Within DFT-PBEsol, TiCo2CuAlGa (Pmm2) (0% unlike-species pairs, Pmm2 ordering) is found to have a reflectance at 589 nm of 53.96 %, a refractive index at 589 nm of 4.066, an extinction coefficient at 589 nm of 3.108, a refractive index at 193 nm of 1.506 and an extinction coefficient at 193 nm of 2.399. beta-HgS (F-43m) (+2.4% uniaxial strain along [110]) was studied in DFT-PBEsol, where its reflectance at 589 nm equals 30.60 %, its refractive index at 589 nm equals 3.175, its extinction coefficient at 589 nm equals 0.933, its refractive index at 193 nm equals 2.099 and its extinction coefficient at 193 nm equals 1.227. Experimentally, unstrained HgS (F-43m) has a refractive index of 3.37 (at 589 nm, 4-coordinate polymorph). Within DFT-PBEsol, Ta2WO8 (Cm) is found to have a reflectance at 589 nm of 18.27 %, a refractive index at 589 nm of 2.492, an extinction coefficient at 589 nm of 0.046, a refractive index at 193 nm of 1.511 and an extinction coefficient at 193 nm of 1.545. Within rMS-RPBEl, Hf4InC2Bi (P-6m2) is found to have a reflectance at 589 nm of 49.20 %, a refractive index at 589 nm of 3.093, an extinction coefficient at 589 nm of 2.757, a refractive index at 193 nm of 1.546 and an extinction coefficient at 193 nm of 2.375. Within DFT (r2SCAN), AuGeSb (F-43m) (+1% uniaxial strain along [110]) is found to have a reflectance at 589 nm of 65.70 %, a refractive index at 589 nm of 2.966, an extinction coefficient at 589 nm of 4.343, a refractive index at 193 nm of 0.924 and an extinction coefficient at 193 nm of 2.227. Within DFT-PBEsol, AuZn2Pb (P4/mmm) is found to have a reflectance at 589 nm of 85.81 %, a refractive index at 589 nm of 1.331, an extinction coefficient at 589 nm of 5.664 and an extinction coefficient at 193 nm of 1.772. Within DFT (LDA), purple plague (AuAl2) (Fm-3m) is found to have a reflectance at 589 nm of 24.07 %, a refractive index at 589 nm of 1.964, an extinction coefficient at 589 nm of 1.249, a refractive index at 193 nm of 0.847 and an extinction coefficient at 193 nm of 1.902. Nb7Pb (I4/mmm) was studied in MS2, where its reflectance at 589 nm equals 58.76 %, its refractive index at 589 nm equals 3.004, its extinction coefficient at 589 nm equals 3.620, its refractive index at 193 nm equals 1.115 and its extinction coefficient at 193 nm equals 2.724. TiHf3S6Se2 (R-3m) was studied in DFT-PBEsol, where its reflectance at 589 nm equals 45.30 %, its refractive index at 589 nm equals 3.037, its extinction coefficient at 589 nm equals 2.432, its refractive index at 193 nm equals 1.933 and its extinction coefficient at 193 nm equals 1.754. SiH4 (monosilane) (C2/c) (under 4 GPa) was studied in r2SCAN0 (remark: doubtful: the result may owe much to the strain of another method's geometry), where its reflectance at 589 nm equals 7.092 %, its refractive index at 589 nm equals 1.726 and its refractive index at 193 nm equals 1.996. Within TASK, Sc2MnTeO8 (Cmmm) (NSP calculation) is found to have a reflectance at 589 nm of 24.93 %, a refractive index at 589 nm of 2.953, an extinction coefficient at 589 nm of 0.332, a refractive index at 193 nm of 2.016 and an extinction coefficient at 193 nm of 0.736. Within AM05, Ti3Fe4Ga (P4/mmm) is found to have a reflectance at 589 nm of 60.61 %, a refractive index at 589 nm of 4.611, an extinction coefficient at 589 nm of 3.917, a refractive index at 193 nm of 1.084 and an extinction coefficient at 193 nm of 2.267. Within TM, TiNi4Al5 (P4/mmm) (+1% biaxial strain in the (001) plane) is found to have a reflectance at 589 nm of 48.34 %, a refractive index at 589 nm of 2.428, an extinction coefficient at 589 nm of 2.655, a refractive index at 193 nm of 1.619 and an extinction coefficient at 193 nm of 2.324. W2Si (P-31m) (+2% (0001) biaxial strain) was studied in DFT (r2SCAN), where its reflectance at 589 nm equals 50.60 %, its refractive index at 589 nm equals 4.453, its refractive index at 193 nm equals 1.635 and its extinction coefficient at 193 nm equals 2.751. RuRh3Co2 (P3m1) was studied in DFT-PBEsol, where its reflectance at 589 nm equals 78.18 %, its refractive index at 589 nm equals 2.436, its extinction coefficient at 589 nm equals 5.731, its refractive index at 193 nm equals 0.876 and its extinction coefficient at 193 nm equals 2.095. Within r2SCAN+D3(BJ), InGaAs2 (Cmmm) is found to have a reflectance at 589 nm of 68.27 %, a refractive index at 589 nm of 3.178, an extinction coefficient at 589 nm of 4.754, a refractive index at 193 nm of 0.604 and an extinction coefficient at 193 nm of 2.287. Hf4CdC2As (P-6m2) was studied in rMGGAC, where its reflectance at 589 nm equals 43.11 %, its extinction coefficient at 589 nm equals 2.293, its refractive index at 193 nm equals 1.886 and its extinction coefficient at 193 nm equals 1.749. ZrV2C (Cmcm) was studied in DFT-PBEsol, where its reflectance at 589 nm equals 48.94 %, its refractive index at 589 nm equals 3.829, its extinction coefficient at 589 nm equals 2.583, its refractive index at 193 nm equals 1.578 and its extinction coefficient at 193 nm equals 2.593. Within DFT (r2SCAN), CsAgCdSe2 (I-4m2) is found to have a reflectance at 589 nm of 20.98 %, a refractive index at 589 nm of 2.668, an extinction coefficient at 589 nm of 0.225, a refractive index at 193 nm of 2.120 and an extinction coefficient at 193 nm of 2.011. Within r2SCAN+rVV10, CaOsPtSi2 (I-4m2) is found to have a reflectance at 589 nm of 49.54 %, a refractive index at 589 nm of 3.183, an extinction coefficient at 589 nm of 2.781, a refractive index at 193 nm of 1.941 and an extinction coefficient at 193 nm of 1.762. Sr2Pt4Si3 (I-4m2) (-1% (100) biaxial strain) was studied in r2SCAN-L, where its reflectance at 589 nm equals 49.09 %, its refractive index at 589 nm equals 2.462, its extinction coefficient at 589 nm equals 2.713, its refractive index at 193 nm equals 1.440 and its extinction coefficient at 193 nm equals 1.509. Within DFT (r2SCAN), rutile lead(IV) oxide (+2% (001) biaxial strain) is found to have a reflectance at 589 nm of 20.30 %, a refractive index at 589 nm of 2.443, an extinction coefficient at 589 nm of 0.638, a refractive index at 193 nm of 1.662 and an extinction coefficient at 193 nm of 0.804. As measured, unstrained PbO2 (plattnerite, P42/mnm) has a refractive index of 2.229 (at 589 nm, single value). Ru6Al4SiGe (C2/m) (+1% axial strain in the [100] direction) was studied in TM, where its reflectance at 589 nm equals 29.49 %, its refractive index at 589 nm equals 2.742, its extinction coefficient at 589 nm equals 1.246, its refractive index at 193 nm equals 2.843 and its extinction coefficient at 193 nm equals 1.530. Within DFT-PBEsol, Mg6Rh2Pt (P-3m1) (-1% biaxial strain in the (0001) plane) is found to have a reflectance at 589 nm of 54.28 %, a refractive index at 589 nm of 2.363, an extinction coefficient at 589 nm of 3.060, a refractive index at 193 nm of 0.939 and an extinction coefficient at 193 nm of 1.583. Within SCAN0, Ba3In2O6 (I4/mmm) (-2.4% biaxial (001) strain at constant perpendicular cell length) (remark: doubtful) is found to have a reflectance at 589 nm of 10.03 %. Hf4N2AsS (P-6m2) was studied in DFT-PBEsol, where its reflectance at 589 nm equals 53.84 %, its refractive index at 589 nm equals 2.995, its extinction coefficient at 589 nm equals 3.161, its refractive index at 193 nm equals 2.119 and its extinction coefficient at 193 nm equals 1.500. K3CrO4 (potassium hypochromate) (I-42m) was studied in DFT-PBEsol, where its reflectance at 589 nm equals 9.861 %, its refractive index at 589 nm equals 1.915, its extinction coefficient at 589 nm equals 0.006, its refractive index at 193 nm equals 1.939 and its extinction coefficient at 193 nm equals 1.162. Sc2Cu2Sn (P4/mbm) was studied in DFT (r2SCAN), where its reflectance at 589 nm equals 52.24 %, its refractive index at 589 nm equals 3.433, its extinction coefficient at 589 nm equals 3.017, its refractive index at 193 nm equals 1.585 and its extinction coefficient at 193 nm equals 2.304. NbAlMo6 (P4/mmm) was studied in DFT (r2SCAN), where its reflectance at 589 nm equals 60.66 %, its refractive index at 589 nm equals 3.650, its extinction coefficient at 589 nm equals 3.936, its refractive index at 193 nm equals 1.022 and its extinction coefficient at 193 nm equals 2.971. Within DFT-PBEsol, Cu2MnGeS4 (I-42m) (+1% (001) biaxial strain) is found to have a reflectance at 589 nm of 33.76 %, a refractive index at 589 nm of 3.380, an extinction coefficient at 589 nm of 1.108, a refractive index at 193 nm of 1.950 and an extinction coefficient at 193 nm of 1.605. Within DFT (r2SCAN), GaB3N3P (Amm2) (remark: doubtful) is found to have a reflectance at 589 nm of 21.70 %, a refractive index at 589 nm of 2.352 and an extinction coefficient at 589 nm of 0.884. Within DFT-PBEsol, W2Mn3Co (R-3m) (at the lattice parameters of Nb2Mn3Co) is found to have a reflectance at 589 nm of 62.40 %, a refractive index at 589 nm of 3.210, an extinction coefficient at 589 nm of 4.053, a refractive index at 193 nm of 0.974 and an extinction coefficient at 193 nm of 2.558.